formula  symmetry  system  functional  remark  result
β-tin monoselenide  Cmcm, No. 63  under biaxial strain of +3% in the (001) plane, other dimensions fixed  r²SCAN+rVV10  -  mean distance to the nearest neighbour 2.700 Å; shortest distance from Se to its first shell of neighbours 2.700 Å; longest distance from Se to its first shell of neighbours 3.048 Å
VCu8  I4/mmm, No. 139  under uniaxial strain of +4.5% in the [001] direction, other dimensions fixed  PBEsol  not the ground state  mean distance to the nearest neighbour 2.521 Å; shortest distance from Cu to its first shell of neighbours 2.507 Å; longest distance from Cu to its first shell of neighbours 2.621 Å
AgMg5  I4/mcm  on the lattice of AgCd5  PBEsol  -  mean distance to the nearest neighbour 2.800 Å; mean distance from the Mg site to its first shell of neighbours 3.003 Å
ordered Hf0.5Zr0.25Ti0.25N  C2/m, No. 12  under uniaxial strain of +2% in the [100] direction, other dimensions fixed  r2SCAN  -  mean distance to the nearest neighbour 2.215 Å; shortest distance from Zr to its first shell of neighbours 2.277 Å; longest distance from Zr to its first shell of neighbours 2.297 Å
Mn8Ge  I4/mmm, No. 139  cell parameters taken from Co8Ge  PBEsol  -  mean distance to the nearest neighbour 2.352 Å; mean distance from the Mn site to its 12 nearest neighbours 2.459 Å
ordered Al0.5In0.5S  R3m, No. 160  cell parameters taken from ScInS2  HSE06  -  mean distance to the nearest neighbour 2.611 Å; mean distance from the Al site to its 6 nearest neighbours 2.507 Å
ScFe5  P6/mmm  +4.5% shear strain between [1-100] and [11-20]  r2SCAN  -  mean distance to the nearest neighbour 2.491 Å; longest distance from Fe to its first shell of neighbours 2.515 Å
NaScO2  R-3m, No. 166  cell parameters taken from NaYbO2  HSE06  -  mean distance to the nearest neighbour 2.281 Å; mean distance from the Sc site to its 6 nearest neighbours 2.193 Å
Na3GaI4  I4/mmm, No. 139  under uniaxial strain of +3% in the [110] direction, other dimensions fixed  HSE06  -  mean distance to the nearest neighbour 3.256 Å; shortest distance from Na to its first shell of neighbours 3.214 Å; longest distance from Na to its first shell of neighbours 3.321 Å
A15 V3Pd  -  +2.25% shear, axes [001] and [110]  r2SCAN  -  mean distance to the nearest neighbour 2.458 Å; shortest distance from V to its first shell of neighbours 2.391 Å; longest distance from V to its first shell of neighbours 2.968 Å
Hf3TeSeS4  -  sheet  r2SCAN  -  mean distance to the nearest neighbour 2.588 Å; height between the outermost atoms 3.459 Å; lattice constant a 6.440 Å; lattice constant b 11.14 Å; mean distance from the Hf site to its 6 nearest neighbours 2.621 Å
LaRh2O6  P-31m, No. 162  under biaxial strain of +2.4% in the (10-10) plane, other dimensions fixed  r2SCAN  -  mean distance to the nearest neighbour 2.036 Å; shortest distance from La to its first shell of neighbours 2.478 Å; longest distance from La to its first shell of neighbours 2.497 Å
Rb2AgRuF6  Fm-3m, No. 225  cell parameters taken from Rb2KRuF6  r2SCAN  -  mean distance to the nearest neighbour 2.296 Å; mean distance from the Ag site to its 6 nearest neighbours 2.444 Å
Zr2V2C3N  R-3m, No. 166  cell parameters taken from Ti2V2C3N  r2SCAN  -  mean distance to the nearest neighbour 2.088 Å; mean distance from the Zr site to its 6 nearest neighbours 2.180 Å
ZrCr2B4  Immm, No. 71  cell parameters taken from TaCr2B4  r2SCAN  -  mean distance to the nearest neighbour 1.955 Å; mean distance from the Zr site to its 12 nearest neighbours 2.407 Å
ZrSeTe  P3m1, No. 156  under biaxial strain of +2.4% in the (0001) plane, other dimensions fixed  r²SCAN+rVV10  -  mean distance to the nearest neighbour 2.807 Å; shortest distance from Te to its first shell of neighbours 2.905 Å; longest distance from Te to its first shell of neighbours 2.932 Å
AgGa2PSe2  I-4m2, No. 119  under biaxial strain of +1% in the (001) plane, other dimensions fixed  HSE06  -  mean distance to the nearest neighbour 2.456 Å; shortest distance from P to its first shell of neighbours 2.389 Å; longest distance from P to its first shell of neighbours 2.389 Å
LiNbRuGe  F-43m, No. 216  cell parameters taken from LiNbRuSi  PBEsol  -  mean distance to the nearest neighbour 2.591 Å; mean distance from the Ge site to its 8 nearest neighbours 2.591 Å
Y12AlSn3  P4/mmm  on the lattice of La12AlSn3  r2SCAN  -  mean distance to the nearest neighbour 3.541 Å; mean distance from the Y site to its 12 nearest neighbours 3.559 Å
La2As4O8BrCl  I4/mmm  on the lattice of La2Sb4O8BrCl  r2SCAN  -  mean distance to the nearest neighbour 2.324 Å; mean distance from the As site to its 4 nearest neighbours 2.105 Å
In8Ga3  C2/m, No. 12  cell parameters taken from In8Sn3  r2SCAN  -  mean distance to the nearest neighbour 3.194 Å; mean distance from the Ga site to its 12 nearest neighbours 3.347 Å
rhombohedral tungsten disulphide  -  +4.5% shear, axes [1-100] and [11-20]  HSE06+D3  -  mean distance to the nearest neighbour 2.374 Å; shortest distance from W to its first shell of neighbours 2.373 Å; longest distance from W to its first shell of neighbours 2.410 Å
Sn7Se5Te2  R-3m  +2.25% shear strain between [0001] and [1-100]  r2SCAN  -  mean distance to the nearest neighbour 3.031 Å; shortest distance from Te to its first shell of neighbours 3.138 Å; longest distance from Te to its first shell of neighbours 3.183 Å
ZrTiO4  P21  +1.12% shear strain between [010] and [001]  r2SCAN  -  mean distance to the nearest neighbour 1.967 Å; shortest distance from Ti to its first shell of neighbours 1.835 Å; longest distance from Ti to its first shell of neighbours 2.291 Å
CrPSiO  Pmc2_1, No. 26  90° spin-spiral state  PBEsol  -  mean distance to the nearest neighbour 1.977 Å
SrMnIrAs2  F222, No. 22  under uniaxial strain of +1.6% in the [001] direction, other dimensions fixed  PBEsol  -  mean distance to the nearest neighbour 2.608 Å; shortest distance from Ir to its first shell of neighbours 2.444 Å; longest distance from Ir to its first shell of neighbours 2.444 Å
Sr2Ca2SbBiSe  I4mm, No. 107  cell parameters taken from Ba2Ca2SbBiSe  HSE06  -  mean distance to the nearest neighbour 3.074 Å; mean distance from the Sr site to its first shell of neighbours 3.829 Å
ErAuAg4  F-43m, No. 216  -  PBEsol  not the ground state  mean distance to the nearest neighbour 2.862 Å; lattice constant a 7.668 Å; mean distance from the Ag site to its 6 nearest neighbours 2.711 Å
VCrPt6  P4/mmm, No. 123  under biaxial strain of +1.5% in the (001) plane, other dimensions fixed  r2SCAN  -  mean distance to the nearest neighbour 2.762 Å; shortest distance from Cr to its first shell of neighbours 2.792 Å; longest distance from Cr to its first shell of neighbours 2.797 Å
LuAgP2  P4/nmm  on the lattice of LuCuP2  r2SCAN  -  mean distance to the nearest neighbour 2.625 Å; mean distance from the Ag site to its 8 nearest neighbours 2.598 Å
Bi2O2Se  I4/mmm  +2.25% shear strain between [001] and [100]  HSE06  -  mean distance to the nearest neighbour 2.475 Å; shortest distance from Se to its first shell of neighbours 3.231 Å; longest distance from Se to its first shell of neighbours 3.876 Å
C18H14O2Se2  P-1, No. 2  under biaxial strain of +1.5% in the (010) plane, other dimensions fixed  r²SCAN+D3(BJ)  -  mean distance to the nearest neighbour 1.174 Å; shortest distance from C to its first shell of neighbours 1.083 Å; longest distance from C to its first shell of neighbours 1.418 Å